Relaxed structures from a DFT study of Fe on Si's site at the perfect 60° dislocation in Si (Fd-3m)

They can include metastable forms and reference structures, such as a clean host or a free molecule. Learned potentials proposed many of the starting structures, and made any amorphous part.

The defect in the dipole's cell (FeSi575, net moment 2 μB), relaxed in r2SCAN:
576
Lattice="18.2425 -18.9558 -1.0481 21.6862 18.9558 0.6063 0 0 15.3992" pbc="T T T"
Si 23.942 -0.367 -0.223
Si 26.124 0.517 -0.198
Si 17.63 -2.761 -0.065
Si 19.817 -16.201 0.012
Si 22.104 -15.4 0.023
Si 20.062 -6.709 0.047
Si 22.276 -5.904 0.045
Si 15.481 -3.599 0.005
Si 22.13 -3.534 -0.042
Si 24.348 -2.712 -0.026
Si 15.472 -15.431 0.068
Si 15.634 -13.081 0.135
Si 22.274 -13.03 0.071
Si 24.549 -12.262 0.11
Si 17.842 -12.247 0.089
Si 17.895 -9.886 0.105
Si 24.6 -9.864 0.106
Si 20.107 -9.075 0.08
Si 13.501 -6.837 0.144
Si 26.856 -6.624 0.116
Si 15.643 -5.952 0.085
Si 11.299 -3.183 0.142
Si 29.117 -3.25 0.134
Si 13.539 -9.155 0.175
Si 26.855 -9.057 0.163
Si 29.103 -5.72 0.181
Si 11.34 -9.89 0.342
Si 10.892 -0.935 0.33
Si 31.552 -2.611 0.382
Si 9.129 -6.151 0.478
Si 38.785 -0.424 0.519
Si 32.213 -0.292 0.482
Si 34.497 0.401 0.531
Si 6.915 -6.796 0.598
Si 9.144 -3.864 0.586
Si 34.938 2.732 0.734
Si 4.99 -2.75 0.755
Si 30.782 3.851 0.91
Si 33.024 6.759 0.887
Si 5.431 -0.414 0.97
Si 7.707 0.308 1.039
Si 1.138 0.411 0.977
Si 30.807 6.132 1.014
Si 8.397 2.619 1.133
Si 28.602 9.852 1.13
Si 29.221 0.733 1.348
Si 28.678 3.011 1.265
Si 10.839 3.291 1.34
Si 10.84 5.747 1.294
Si 26.473 6.742 1.273
Si 13.086 9.066 1.314
Si 26.417 9.079 1.271
Si 24.305 13.059 1.344
Si 17.674 5.913 1.427
Si 24.298 5.944 1.381
Si 13.092 6.639 1.357
Si 19.886 6.71 1.422
Si 19.836 9.074 1.396
Si 15.342 9.867 1.374
Si 22.048 9.877 1.369
Si 22.096 12.236 1.394
Si 15.389 12.263 1.377
Si 17.664 13.024 1.416
Si 24.458 15.412 1.419
Si 15.62 2.725 1.49
Si 22.301 2.748 1.526
Si 17.827 3.547 1.506
Si 24.438 3.601 1.479
Si 17.828 15.392 1.469
Si 20.114 16.188 1.479
Si 13.977 -0.459 1.671
Si 20.577 -0.406 1.701
Si 16.116 0.388 1.657
Si 22.769 0.413 1.693
Si 27.23 -0.302 1.811
Si 18.751 -15.401 1.949
Si 18.767 -3.561 1.875
Si 25.553 -3.497 1.939
Si 14.378 -2.81 1.924
Si 20.954 -2.753 1.861
Si 16.511 -16.238 1.973
Si 18.927 -13.04 2.003
Si 21.167 -12.236 1.997
Si 21.221 -9.867 2.005
Si 16.802 -9.094 2.037
Si 23.459 -9.076 2.021
Si 16.746 -6.74 2.01
Si 23.425 -6.695 1.982
Si 18.931 -5.922 1.964
Si 25.659 -5.88 2.019
Si 12.366 -3.91 2.046
Si 27.794 -2.621 2.011
Si 14.586 -12.257 2.072
Si 14.618 -9.921 2.096
Si 27.975 -9.911 2.108
Si 30.231 -6.602 2.133
Si 12.436 -6.193 2.122
Si 10.236 -9.17 2.304
Si 32.523 -5.876 2.254
Si 32.65 -3.491 2.3
Si 10.231 -6.869 2.365
Si 34.992 -2.761 2.362
Si 31.307 0.697 2.405
Si 5.867 -5.971 2.545
Si 8.125 -2.957 2.546
Si 35.495 -0.431 2.453
Si 37.764 0.379 2.466
Si 5.938 -3.643 2.647
Si 33.975 3.625 2.685
Si 10.845 -0.901 2.776
Si 31.772 2.961 2.774
Si 34.069 5.951 2.782
Si 2.183 -0.4 2.902
Si 4.472 0.404 2.938
Si 8.566 -0.673 2.959
Si 4.949 2.743 2.996
Si 29.713 6.827 2.979
Si 29.695 9.128 3.035
Si 7.296 3.467 3.06
Si 7.419 5.86 3.092
Si 27.565 5.989 3.196
Si 9.708 6.605 3.195
Si 11.963 9.915 3.218
Si 25.323 9.902 3.194
Si 25.352 12.236 3.244
Si 12.146 2.624 3.319
Si 27.644 3.648 3.288
Si 14.283 5.879 3.302
Si 21.009 5.917 3.349
Si 16.518 6.694 3.339
Si 23.192 6.733 3.306
Si 16.48 9.074 3.307
Si 23.138 9.084 3.286
Si 18.719 9.862 3.321
Si 18.772 12.23 3.337
Si 21.013 13.03 3.33
Si 25.539 2.783 3.406
Si 14.392 3.495 3.378
Si 21.168 3.558 3.432
Si 21.187 15.39 3.393
Si 23.432 16.217 3.372
Si 12.69 0.304 3.499
Si 18.988 2.749 3.452
Si 17.237 -0.421 3.617
Si 19.405 0.404 3.602
Si 23.92 -0.398 3.672
Si 26.08 0.478 3.7
Si 15.494 -3.6 3.849
Si 22.113 -3.554 3.81
Si 17.641 -2.765 3.79
Si 24.328 -2.742 3.831
Si 19.817 -16.2 3.864
Si 15.47 -15.432 3.913
Si 22.099 -15.395 3.873
Si 22.27 -13.028 3.921
Si 17.844 -12.252 3.939
Si 20.103 -9.084 3.929
Si 20.053 -6.718 3.895
Si 15.646 -5.955 3.94
Si 22.266 -5.921 3.894
Si 11.222 -3.002 3.855
Si 15.635 -13.078 3.978
Si 24.544 -12.264 3.958
Si 17.892 -9.891 3.955
Si 24.593 -9.87 3.955
Si 26.85 -9.071 4.015
Si 13.517 -6.872 4.048
Si 26.843 -6.646 3.97
Si 29.096 -5.761 4.037
Si 29.089 -3.314 3.992
Si 13.547 -9.182 4.054
Si 11.341 -9.905 4.197
Si 31.521 -2.65 4.216
Si 9.138 -6.101 4.317
Si 32.133 -0.331 4.316
Si 6.923 -6.759 4.442
Si 9.137 -3.802 4.41
Si 38.799 -0.432 4.38
Si 34.446 0.402 4.372
Si 5.014 -2.753 4.62
Si 34.93 2.735 4.579
Si 33.02 6.743 4.74
Si 1.128 0.414 4.825
Si 30.803 3.786 4.774
Si 5.527 -0.425 4.862
Si 30.805 6.083 4.862
Si 7.874 0.287 4.976
Si 8.428 2.625 4.994
Si 28.6 9.889 4.979
Si 10.845 5.751 5.148
Si 26.435 6.827 5.086
Si 26.401 9.143 5.101
Si 10.854 3.299 5.198
Si 24.295 5.942 5.223
Si 13.096 6.641 5.208
Si 13.087 9.068 5.164
Si 19.835 9.075 5.247
Si 15.345 9.862 5.227
Si 22.047 9.882 5.218
Si 22.097 12.241 5.245
Si 15.394 12.253 5.232
Si 24.312 13.051 5.196
Si 15.607 2.726 5.336
Si 28.715 2.955 5.263
Si 24.438 3.589 5.315
Si 17.671 5.911 5.277
Si 19.884 6.709 5.271
Si 17.668 13.016 5.269
Si 17.837 15.381 5.325
Si 24.472 15.409 5.278
Si 20.118 16.183 5.332
Si 22.293 2.752 5.367
Si 17.819 3.543 5.355
Si 13.849 -0.502 5.492
Si 20.547 -0.414 5.548
Si 16.017 0.378 5.487
Si 22.708 0.409 5.535
Si 18.763 -3.571 5.73
Si 20.945 -2.76 5.713
Si 27.245 -0.325 5.682
Si 16.508 -16.235 5.823
Si 18.75 -15.405 5.802
Si 23.417 -6.704 5.835
Si 18.933 -5.929 5.817
Si 12.295 -3.739 5.809
Si 25.541 -3.508 5.793
Si 14.382 -2.812 5.761
Si 18.926 -13.043 5.857
Si 14.596 -12.276 5.927
Si 21.165 -12.241 5.851
Si 21.217 -9.872 5.857
Si 16.803 -9.096 5.888
Si 23.456 -9.084 5.873
Si 16.749 -6.741 5.862
Si 12.39 -6.064 5.938
Si 25.652 -5.89 5.874
Si 27.788 -2.641 5.862
Si 14.632 -9.95 5.957
Si 27.974 -9.914 5.961
Si 30.231 -6.613 5.991
Si 10.242 -9.147 6.144
Si 32.521 -5.876 6.103
Si 32.644 -3.49 6.148
Si 10.224 -6.844 6.204
Si 34.989 -2.761 6.206
Si 35.478 -0.428 6.294
Si 37.756 0.382 6.311
Si 31.376 0.652 6.284
Si 5.883 -5.96 6.404
Si 8.187 -2.954 6.42
Si 29.093 0.879 6.394
Si 5.983 -3.63 6.512
Si 33.998 3.624 6.545
Si 31.81 2.94 6.642
Si 34.076 5.949 6.634
Si 2.155 -0.4 6.742
Si 4.428 0.413 6.753
Si 4.943 2.746 6.84
Si 29.708 6.848 6.808
Si 8.769 -0.728 6.916
Si 7.293 3.479 6.902
Si 7.415 5.867 6.939
Si 29.702 9.148 6.871
Si 27.503 6.166 7.023
Si 9.706 6.607 7.045
Si 27.566 3.884 7.059
Si 23.192 6.737 7.148
Si 23.14 9.088 7.133
Si 11.963 9.909 7.073
Si 25.328 9.903 7.059
Si 25.365 12.24 7.102
Si 12.15 2.593 7.179
Si 25.551 2.795 7.235
Si 14.39 3.486 7.233
Si 14.281 5.873 7.155
Si 21.009 5.918 7.198
Si 16.516 6.69 7.192
Si 16.479 9.071 7.161
Si 18.718 9.86 7.174
Si 18.77 12.228 7.193
Si 21.01 13.027 7.183
Si 21.179 15.388 7.248
Si 23.418 16.214 7.217
Si 18.984 2.748 7.299
Si 21.165 3.557 7.277
Si 17.218 -0.419 7.44
Si 12.757 0.279 7.423
Si 19.392 0.401 7.443
Si 23.817 -0.401 7.501
Si 25.953 0.446 7.496
Si 17.629 -2.761 7.636
Si 19.812 -16.205 7.72
Si 22.1 -15.404 7.728
Si 20.05 -6.722 7.749
Si 22.261 -5.923 7.747
Si 15.48 -3.598 7.705
Si 22.106 -3.558 7.662
Si 24.313 -2.736 7.679
Si 15.478 -15.437 7.773
Si 15.636 -13.085 7.839
Si 22.27 -13.035 7.774
Si 17.841 -12.252 7.792
Si 24.545 -12.269 7.813
Si 17.89 -9.892 7.808
Si 24.593 -9.874 7.809
Si 20.101 -9.085 7.782
Si 13.503 -6.834 7.844
Si 26.843 -6.645 7.822
Si 15.644 -5.951 7.786
Si 29.093 -3.301 7.845
Si 11.301 -3.18 7.841
Si 13.542 -9.152 7.875
Si 26.849 -9.071 7.867
Si 29.096 -5.754 7.89
Si 11.343 -9.882 8.041
Si 10.895 -0.931 8.028
Si 31.533 -2.639 8.067
Si 9.13 -6.146 8.18
Si 38.769 -0.423 8.25
Si 32.208 -0.332 8.209
Si 34.485 0.393 8.248
Si 6.915 -6.786 8.299
Si 9.146 -3.859 8.286
Si 34.946 2.726 8.435
Si 4.991 -2.751 8.456
Si 30.789 3.846 8.593
Si 33.026 6.769 8.58
Si 5.432 -0.414 8.671
Si 7.708 0.307 8.739
Si 1.129 0.407 8.692
Si 30.811 6.13 8.693
Si 29.033 0.928 8.842
Si 8.396 2.619 8.834
Si 28.597 9.864 8.833
Si 28.622 3.177 8.968
Si 10.84 3.29 9.04
Si 10.84 5.746 8.995
Si 26.425 6.826 8.99
Si 13.087 9.064 9.017
Si 26.395 9.14 8.983
Si 24.308 13.052 9.045
Si 24.429 3.599 9.137
Si 17.675 5.914 9.128
Si 24.284 5.947 9.071
Si 13.093 6.637 9.058
Si 19.888 6.71 9.121
Si 19.837 9.073 9.097
Si 15.343 9.866 9.079
Si 22.049 9.877 9.069
Si 22.097 12.235 9.095
Si 15.389 12.262 9.088
Si 17.664 13.024 9.123
Si 24.46 15.407 9.12
Si 15.619 2.726 9.19
Si 22.289 2.751 9.214
Si 17.826 3.548 9.206
Si 17.825 15.393 9.184
Si 20.111 16.188 9.188
Si 13.978 -0.458 9.374
Si 20.535 -0.41 9.415
Si 27.172 -0.281 9.441
Si 16.117 0.389 9.36
Si 22.707 0.413 9.412
Si 18.76 -3.567 9.578
Si 25.547 -3.487 9.637
Si 14.379 -2.809 9.625
Si 20.943 -2.756 9.565
Si 16.498 -16.241 9.688
Si 18.742 -15.404 9.656
Si 18.923 -13.042 9.708
Si 21.164 -12.238 9.7
Si 21.22 -9.869 9.707
Si 16.796 -9.1 9.738
Si 23.458 -9.076 9.723
Si 16.741 -6.746 9.712
Si 23.423 -6.694 9.684
Si 18.925 -5.927 9.667
Si 25.657 -5.874 9.721
Si 12.366 -3.909 9.746
Si 27.785 -2.594 9.7
Si 14.574 -12.266 9.77
Si 14.611 -9.929 9.797
Si 27.974 -9.914 9.812
Si 30.228 -6.609 9.843
Si 12.437 -6.192 9.822
Si 10.238 -9.167 10.003
Si 32.515 -5.865 9.961
Si 32.625 -3.473 10.014
Si 31.123 0.701 10.021
Si 10.232 -6.867 10.066
Si 34.969 -2.753 10.068
Si 5.867 -5.97 10.249
Si 8.126 -2.955 10.247
Si 35.415 -0.415 10.208
Si 37.714 0.382 10.193
Si 5.939 -3.642 10.348
Si 31.754 2.923 10.447
Si 33.955 3.606 10.373
Si 10.847 -0.9 10.475
Si 34.055 5.935 10.473
Si 2.188 -0.404 10.607
Si 4.476 0.403 10.641
Si 8.568 -0.673 10.659
Si 4.95 2.742 10.698
Si 29.715 6.828 10.663
Si 29.699 9.129 10.729
Si 7.297 3.466 10.762
Si 7.419 5.859 10.794
Si 27.536 6.082 10.896
Si 9.707 6.604 10.897
Si 11.962 9.911 10.923
Si 25.317 9.914 10.921
Si 12.147 2.624 11.02
Si 27.592 3.768 10.962
Si 14.284 5.879 11.004
Si 16.519 6.693 11.041
Si 23.191 6.729 11.007
Si 16.482 9.073 11.011
Si 23.137 9.082 10.988
Si 18.721 9.86 11.024
Si 18.774 12.228 11.04
Si 25.35 12.244 10.958
Si 21.015 13.027 11.032
Si 25.519 2.816 11.068
Si 14.393 3.495 11.08
Si 21.167 3.56 11.128
Si 21.006 5.918 11.053
Si 21.189 15.387 11.097
Si 23.435 16.212 11.074
Si 12.69 0.304 11.201
Si 18.987 2.748 11.152
Si 17.23 -0.423 11.329
Si 19.396 0.403 11.32
Si 23.919 -0.374 11.356
Si 26.075 0.523 11.354
Si 22.12 -3.542 11.511
Si 17.637 -2.768 11.493
Si 24.333 -2.714 11.529
Si 19.817 -16.199 11.565
Si 15.436 -15.438 11.619
Si 22.1 -15.393 11.574
Si 22.271 -13.026 11.622
Si 17.833 -12.255 11.64
Si 20.102 -9.081 11.631
Si 20.057 -6.714 11.597
Si 15.639 -5.963 11.641
Si 22.271 -5.909 11.595
Si 15.49 -3.606 11.551
Si 11.222 -3.002 11.555
Si 15.619 -13.083 11.68
Si 24.544 -12.26 11.66
Si 17.889 -9.892 11.657
Si 24.595 -9.865 11.657
Si 26.849 -9.064 11.717
Si 13.51 -6.884 11.749
Si 26.844 -6.635 11.669
Si 29.088 -5.747 11.736
Si 29.082 -3.295 11.685
Si 13.534 -9.198 11.754
Si 11.327 -9.932 11.894
Si 31.476 -2.608 11.918
Si 9.138 -6.103 12.018
Si 6.924 -6.763 12.143
Si 9.137 -3.803 12.111
Si 38.795 -0.431 12.078
Si 31.841 -0.236 12.086
Si 34.27 0.423 12.108
Si 5.016 -2.753 12.322
Si 34.883 2.729 12.288
Si 30.755 3.719 12.438
Si 32.997 6.709 12.432
Si 1.126 0.415 12.522
Si 30.782 6.03 12.538
Si 5.534 -0.426 12.562
Si 7.879 0.287 12.676
Si 8.431 2.625 12.695
Si 28.603 9.883 12.679
Si 28.666 2.786 12.761
Si 10.846 5.751 12.849
Si 26.443 6.821 12.825
Si 26.405 9.14 12.826
Si 10.855 3.299 12.899
Si 24.297 5.944 12.929
Si 13.096 6.641 12.909
Si 13.088 9.067 12.867
Si 19.836 9.072 12.949
Si 15.344 9.866 12.927
Si 22.049 9.877 12.922
Si 22.099 12.236 12.947
Si 15.391 12.259 12.933
Si 24.312 13.053 12.907
Si 15.608 2.724 13.038
Si 24.436 3.592 13.005
Si 17.671 5.909 12.979
Si 19.885 6.707 12.975
Si 17.666 13.019 12.968
Si 17.829 15.385 13.024
Si 24.475 15.409 12.983
Si 20.113 16.184 13.03
Si 22.293 2.757 13.065
Si 17.823 3.541 13.057
Si 13.845 -0.505 13.195
Si 16.012 0.376 13.194
Si 22.743 0.422 13.24
Si 20.573 -0.408 13.259
Si 27.43 -0.059 13.274
Si 18.767 -3.569 13.431
Si 20.951 -2.755 13.414
Si 16.5 -16.233 13.518
Si 18.746 -15.4 13.498
Si 21.17 -12.229 13.549
Si 23.446 -6.663 13.533
Si 18.932 -5.928 13.516
Si 12.293 -3.744 13.509
Si 25.599 -3.411 13.482
Si 14.379 -2.815 13.462
Si 27.857 -2.466 13.54
Si 18.928 -13.037 13.554
Si 14.571 -12.292 13.628
Si 21.229 -9.855 13.556
Si 16.795 -9.102 13.588
Si 23.471 -9.055 13.572
Si 16.748 -6.745 13.562
Si 12.387 -6.071 13.637
Si 25.687 -5.823 13.57
Si 14.621 -9.963 13.656
Si 27.976 -9.909 13.659
Si 30.23 -6.6 13.687
Si 10.24 -9.16 13.842
Si 32.517 -5.857 13.798
Si 32.629 -3.462 13.84
Si 10.222 -6.855 13.903
Si 34.979 -2.749 13.9
Si 35.443 -0.411 13.962
Si 37.737 0.386 13.993
Si 5.884 -5.964 14.105
Si 8.187 -2.955 14.12
Si 5.983 -3.633 14.212
Si 30.963 0.674 14.158
Si 33.928 3.587 14.254
Si 34.045 5.919 14.335
Si 2.164 -0.398 14.432
Si 4.435 0.415 14.449
Si 31.713 2.911 14.357
Fe 28.727 1.348 14.537
Si 4.948 2.747 14.538
Si 29.736 6.825 14.498
Si 8.768 -0.73 14.617
Si 7.296 3.481 14.601
Si 7.418 5.869 14.638
Si 29.702 9.129 14.566
Si 27.617 3.722 14.717
Si 27.572 6.047 14.702
Si 9.707 6.611 14.745
Si 23.143 9.083 14.838
Si 11.963 9.918 14.771
Si 25.332 9.895 14.775
Si 25.367 12.235 14.812
Si 12.149 2.592 14.879
Si 14.39 3.484 14.933
Si 14.28 5.871 14.855
Si 21.013 5.916 14.904
Si 16.515 6.689 14.891
Si 23.197 6.731 14.857
Si 16.479 9.07 14.859
Si 18.717 9.858 14.873
Si 18.77 12.226 14.889
Si 21.009 13.025 14.881
Si 21.18 15.385 14.942
Si 23.418 16.219 14.915
Si 18.993 2.748 15.002
Si 25.528 2.826 14.957
Si 21.176 3.556 14.984
Si 17.226 -0.419 15.141
Si 12.752 0.277 15.123
Si 19.404 0.402 15.145
